r2SCAN+rVV10 run on orthorhombic AlOCl (aluminum oxychloride) (Pca2_1, #29), two-dimensional (2D) nanosheet, layer count 1 finished: electron affinity = 3.4 eV
DFT-LDA run on trigonal InSnBi (P3m1, #156), V(Sn)[0], 27 atoms per supercell, pure elements as reference (remark: doubtful: it includes the strain energy of another functional's geometry) finished: formation energy = 0.2 eV
r2SCAN meta-GGA run on Y2Mo2Ge2C (C2/m), (100) surface, 9.2 Å film finished: work function = 3.5 eV
HSE06 hybrid DFT run on rhombohedral BaNi4O8 (R-3m, #166) finished: largest spin moment on one atom = 1.714 μB
r2SCAN meta-GGA run on monoclinic Nb2W2S3Se5 (Pm, #6), P(Se) (site 1 of 5), site fraction 1/10 finished: density of states within about 0.4 eV of the Fermi level = 0.419 states/eV per atom
optB86b-vdW run on Bi6TeO12 (R-3) (remark: doubtful: it includes the strain energy of another functional's geometry) finished: formation energy = -1.4 eV per atom
PET-OMAD-S (machine-learned potential) run on orthorhombic NbW6Mo5 (Immm, #71) finished: lowest optical phonon at the zone centre (negative if imaginary) = 120.2 cm⁻¹
r2SCAN meta-GGA run on MoRu4Co (P-6m2), (11-20) surface, 6.7 Å film finished: magnetic moment = 0.6 μB per atom
N12-SX run on monoclinic MgHgS2 (Cm, #8), Au(Mg) (site 2 of 2), site fraction 1/8 finished: calculated widest gap near the Fermi level = 0.893 eV, calculated gap between filled and empty levels = 0.893 eV, net spin moment of the cell = 1 μB, largest spin moment on one atom = 0.318 μB
HSE06 hybrid DFT run on WSTe, S(W)[0] (6-fold site) in a sheet, calculated in a cell of 36 atoms finished: electron affinity = 4.1 eV
r2SCAN+D3(BJ) run on orthorhombic TaRhSi (Pnma, #62), (1 0 0) surface, film thickness 9.5 Å finished: surface energy = 3.7 J/m²
HSE06 hybrid DFT run on trigonal HfPd3Al2 (P-3m1, #164), Au(Pd) (next to 7 Al, 1 Hf and 6 Pd), site fraction 1/18 finished: density of states within about 0.4 eV of the Fermi level = 0.357 states/eV per atom